Cd3Mg3S2Se4 (space group P3m1) / PBEsol / formation energy -0.93 eV per atom